Crystal, Symmetry, Functional, "Phonon-limited resistivity at 300 K along the best direction in r2SCAN, with any correction for spin-orbit coupling [μΩ cm]"
Li₃Sc₅S₈, #166, r2SCAN, 28.14